DFT results

crystal	system	functional	remark	result
a-SiO2 with a surface OH coverage of 4.1 per nm²	reaction [C5H13O2Si]* + Mo(CO)6 → [C5H13O2Si]Mo(CO)5* + CO at a full inhibitor layer of trimethoxy(propyl)silane (bound by Si(nPr)(OMe)3 + H* → SiC5H13O2* + CH4O; 2.8 per nm²), surface cell area 1.45 nm², p = 10 Pa	transition-state theory on r2SCAN+rVV10	not checked against measurements; one patch of a glass that a learned potential made; the slab has a lower form; with estimated vibrations	log10 of the site-normalised net rate (s⁻¹) at 150 °C, parallel reactions not considered -14.2; log10 of the site-normalised net rate (s⁻¹) at 250 °C, parallel reactions not considered -11.6; log10 of the site-normalised net rate (s⁻¹) at 350 °C, parallel reactions not considered -9.8
reaction RhCp(CO)2* + O* → RhCp(CO)* + CO2* on Rh(211)	-	optB88-vdW//rev-vdW-DF2	this method puts whole depositions too far uphill; a bond is so stretched that an adsorbate may be little more than its pieces	energy of reaction with all species adsorbed separately 0.38 eV